Task: estimate the RPBE result for Si at the Σ19 (331)[1-10] symmetric tilt grain boundary in fcc Al (one solute atom per 0.87 nm²) (remark: only its sign in r2SCAN was checked against measurements).
Answer: Rice-Wang change in work of separation per solute atom, solute at its most stable site on either fracture surface (negative if embrittling) -0.21 eV

Task: estimate the PBE0-D3(BJ)//ωB97X-D3(BJ) result for the gas-phase oxidative addition Pt(CH2CHCH2)2 + CH3OH → PtH(CH2CHCH2)2(CH3O) (remark: the same calculation in ωB97M-V missed its lab check on activation energies).
Answer: ΔH‡ (298 K, singlet path, vs. separated reactants) 186.1 kJ/mol

Q: What does HSE06-D3(BJ)//r2SCAN+rVV10 give for the reaction O-In(NMe2)2* + H2O → O-In(NMe2)(OH)* + HNMe2 (co-reactant's ligand exchange; following O-H* + In(NMe2)3 → O-In(NMe2)2* + HNMe2; the grafted In is bonded to one O and one OH of the surface) on (101) face of α-cristobalite (SiO₂) bearing 4.9 single silanols (≡Si–OH) per square nanometre (simulation cell of area 1.63 nm²) (remark: the starting surface has a lower form)?
A: The lowest unoccupied orbital energy of the slab on the vacuum scale after the step, once any gaseous product has left is -1.96 eV.

Task: estimate the PBEsol + Kubo-Greenwood result for randomly placed W atoms on Al sites in CuAl2 in I4/mcm (2.9 per 100 lattice sites, or 4% of the Al sites, atoms at rest, averaged over directions).
Answer: residual resistivity ρ_0 47.1 μΩ cm and residual resistivity per unit defect concentration 16 μΩ cm per % of sites

Q: What does r2SCAN+rVV10 give for a surface Ge atom (bonded to 3 Ge, and to Si of the adsorbate; 0.1 Å above the adsorbate-free surface's top heavy atom) beside the adsorbed product of the step Ge-H* + SiH(NMe2)3 → Ge-SiH(NMe2)2* + HNMe2 on Ge(100)-(2×1), with one H on each dimer atom (coverage 0.78 per nm²) (remark: the product may have lower forms)?
A: The d_min(Ge–Ge) is 2.45 Å, the longest Ge-Ge bond distance is 2.51 Å and the substrate–adsorbate bond distance d(Ge–Si) is 2.39 Å.

Q: What does RPBE//rev-vdW-DF2 give for the reaction WCl5* + AlH3Cl* → WHCl5* + AlH2Cl* on W(110) (remark: the path's real top is probably higher; only an estimate, as no saddle converged; the top lies below the separated reactants or products)?
A: The activation energy relative to the separately adsorbed reactants is 0.96 eV.

Task: estimate the rev-vdW-DF2 result for gold atom replacing tungsten in a free-standing 2H-WSe₂ monolayer (remark: such values missed their lab check).
Answer: (0/+) charge transition level above the VBM 0.34 eV

Q: What does r²SCAN give for a nearest-neighbor C_O–Ca_Zr pair in baddeleyite (ZrO₂) (charge +4, at a 3-fold site of O, C1 symmetry, local vibrational mode: the highest of 4) (remark: its lab check passed, but had no case like this)?
A: The harmonic wavenumber ν̃ is 1540 cm⁻¹, the harmonic vibrational wavenumber after ¹²C → ¹³C isotopic substitution of the defect's C is 1497 cm⁻¹ and the harmonic vibrational frequency with ¹⁸O substituted for ¹⁶O at an O site 1.27 Å from the defect C atom is 1523 cm⁻¹.

Task: estimate the r2SCAN+rVV10 result for bis(cyclopentadienyl)ruthenium(II) adsorbed on a bare InAs(110) slab (0.64 intact molecules per nm²).
Answer: distortion energy of the surface on adsorption 0.05 eV, molecular deformation energy on adsorption 0.02 eV, ΔE_int of the deformed adsorbate and slab -0.83 eV and nonlocal vdW term of the adsorption energy -0.44 eV

Q: What does rev-vdW-DF2 give for the reaction Al(C2H5)(hfac)* → Al(hfac)* + C2H5* on Al/Cu-terminated η2-CuAl(001) (axes b < c < a) (hfac: hexafluoroacetylacetonate) (remark: this method missed its lab check)?
A: The activation energy (E_a) relative to the adsorbed reactant state is 1.58 eV.

Q: What does rev-vdW-DF2 give for ZrCp(NMe2)3 adsorbed on bare TiN(111), ending in Ti (0.68 intact molecules per nm²) (remark: may include a change of the slab's magnetic state; at best metastable, as a reacted form is lower in r2SCAN+rVV10)?
A: The shortest N-Ti bond length between adsorbate and surface is 2.17 Å.

Q: What does harmonic transition-state theory on r2SCAN+rVV10//rev-vdW-DF2 give for the reaction NiCp(NO)* → Ni(NO)* + (Cp)* on Ni/Si-terminated NiSi(111) precovered with 5.2 CH3 per nm² (1.16 nm² cell) (remark: the same calculation in rev-vdW-DF2 missed its lab check on clean surfaces' barriers; the layer rearranges into a higher form than its reference, and a lower one may exist; an adsorbed state may be short-lived; a lower path may have been missed; may be too fast, as any rise to the separated fragments isn't counted)?
A: The log10 of the forward rate coefficient in s⁻¹ at 200 °C is -8.6, the log10 of the forward rate coefficient in s⁻¹ at 300 °C is -4.6 and the log10 of the forward rate coefficient in s⁻¹ at 400 °C is -1.8.

Task: estimate the harmonic transition-state theory on r2SCAN+rVV10//rev-vdW-DF2 result for the elementary step TaF₅* → TaF₄* + F* on Al₃Ta(110) (Al termination) with C₂H₅ pre-adsorbed at 2.9 per nm² (A = 1.4 nm²) (remark: the same calculation in rev-vdW-DF2 missed its lab check on clean surfaces' barriers).
Answer: log10 of the forward rate coefficient in s⁻¹ at 200 °C 11.7, log10 of the forward rate coefficient in s⁻¹ at 300 °C 11.9, log10 of the forward rate coefficient in s⁻¹ at 400 °C 12.0, lg(k_rev/s⁻¹) at 300 °C, site-normalised, unit coverages 10.9 and log10 of the unblocked reaction probability per gas-surface encounter at 300 °C (no blocking by the layer) 0.0

Q: What does r2SCAN with HSE06 band edges give for a Li_Mg center in MgZnO₂ in Pmc2₁, no. 26 (ordered alloy, at the chemical-potential limit that minimizes the defect formation energy, μ_Li = -2.48 eV and μ_Mg = -4.85 eV referenced to the elements) (remark: the host itself is unstable; the chemical potentials are unsure; not checked against measurements)?
A: The E_f(q = +1, E_F = E_VBM) is 1.61 eV, the E_f(q = -1, E_F = E_VBM) is 2.60 eV and the defect formation energy E^f for a mid-gap Fermi level is 0.67 eV.

Q: What does r2SCAN+rVV10 give for TiO₂ (anatase, 16 f.u.) with Pb on 1 of the Ti sites and F on 2 of the O sites (lowest-energy arrangement identified, zero stress, space group P4̄m2) (remark: not checked against measurements)?
A: The min(a, b, c) is 3.778 Å, the intermediate lattice parameter is 3.778 Å, the longest lattice parameter is 10.045 Å, the formula-unit volume is 35.85 Å3 and the maximum displacement from an ideal lattice site is 0.85 Å.

Task: estimate the r2SCAN ΔSCF result for Zr on Hf's site next to interstitial Cu in monoclinic HfO2 in P21/c (charge +1, atom: Zr with 7 O at 2.00 to 2.37 Å and 1 Cu at 2.70 Å, part of the defect) (remark: such values missed their lab check, which had only other elements).
Answer: Zr 3d binding energy minus that of zirconium substituting for hafnium in charge state 0 0.18 eV, Zr 3d initial-state CLS vs. Zr_Hf (q = 0) 0.21 eV and final-state component of the Zr 3d CLS (vs. Zr_Hf with q = 0) -0.03 eV

Task: estimate the r2SCAN with HSE06 band edges result for an Au_Bi center in Aurivillius-phase SrBi₂Ta₂O₉ in Cmc2₁, no. 36 (remark: a further charge may be stable).
Answer: minimum stable charge state -2 e

Q: What does r2SCAN+rVV10//rev-vdW-DF2 give for the reaction MoH2Cp2* → MoHCp2* + H* on Mo(110) precovered with 11.4 O per nm² (A = 1.75 nm²) (remark: the same calculation in rev-vdW-DF2 missed its lab check on clean surfaces' barriers; an adsorbate's ring lies on the surface, and has nearly left its metal; the layer has a lower arrangement that the search missed; the barrier may be far too high, as the path may not begin at the reactant's lowest pose; the layer rearranges into a higher form than its reference, and a lower one may exist; only an estimate, as no saddle converged)?
A: The activation energy (E_a) relative to the adsorbed reactant state is 0.79 eV.

Q: What does PBEsol ΔSCF on r2SCAN+rVV10 geometries give for a surface O atom (bonded to 2 Ta, and to Mo of the adsorbate; 2.9 Å below the adsorbate-free surface's top heavy atom) beside intact adsorbed MoO2Cl2 on OH-terminated amorphous Ta₂O₅ (4.7 OH nm⁻²) (coverage = 0.79/nm2) (remark: its lab check passed, but had no case like this; one small patch, and a learned potential made the glass; the surface is metastable, as it has a lower form)?
A: The O 1s core ionization energy (relative to the vacuum level of the surface with no adsorbate, calibrated using one experimental peak) is 535.48 eV and the O 1s core-level shift with respect to the substrate line is 0.13 eV.

Q: What does r²SCAN give for Mg replacing Si at a full screw dislocation in Si in Fd3̄m, no. 227 (Burgers vector 1/2⟨110⟩, line along ⟨110⟩, core structure: glide set, reconstructed with a double period, one defect per 15.4 Å of line)?
A: The distance between magnesium and its closest atom in the bulk, charge -1 is 2.51 Å, the Löwdin atomic charge on Mg in the bulk (q = -1) is 1.37 e and the Hirshfeld moment on the Mg atom in the bulk crystal (q = -1) is 0.10 μ_B.

Q: What does r2SCAN+rVV10 give for FE KNbO₃ (tetragonal, P4mm, (001) orientation) between the Ir-terminated faces of two IrAl(001) electrodes shorted together (16 cation layers, NbO₂ below, KO above, CsCl-type IrAl lattice-matched to the film, abrupt interfaces, monodomain, polarization oriented toward the top interface, numbering from the bottom interface (P points away from it)) (remark: not checked against measurements; the electrode is strained by up to 6.1%)?
A: The out-of-plane polar off-centering of cations relative to anions in cation plane 1 is 0.02 Å, the out-of-plane polar off-centering of cations relative to anions in cation plane 2 is 0.13 Å, the out-of-plane polar off-centering of cations relative to anions in cation plane 3 is 0.14 Å, the out-of-plane polar off-centering of cations relative to anions in cation plane 4 is 0.09 Å, the out-of-plane polar off-centering of cations relative to anions in cation plane 5 is 0.14 Å and the out-of-plane polar off-centering of cations relative to anions in cation plane 6 is 0.09 Å.

Q: What does r2SCAN-D4//ωB97X-D3(BJ) give for the gas-phase dissociative ionization e⁻ + SbCl3(NMe3) → SbCl2(NMe3)⁺ + Cl + 2 e⁻ (remark: not checked against measurements)?
A: The thermochemical onset at 0 K is 9.55 eV.

Q: What does ωB97M-V/C-PCM//B3LYP-D4 give for the reaction H₂O + SiH₂(OH)₂ → SiH(OH)₃ + H₂ in aqueous solution (pure water as a continuum only, non-dissociated solutes at 1 mol/L) (remark: checked against only a few measurements)?
A: The Gibbs free energy of reaction at 25 °C is -99.0 kJ/mol.

Q: What does rev-vdW-DF2 give for a bilayer of H-WSTe (S-W-Te from the bottom) on H-WSTe (Te-W-S from the bottom) in AbA CbC stacking (anion positions in capital letters, lowest atomic plane first) (remark: not checked against measurements)?
A: The valence band edge E_v relative to the vacuum above the top surface is -3.757 eV and the CB edge position vs. top vacuum level is -3.357 eV.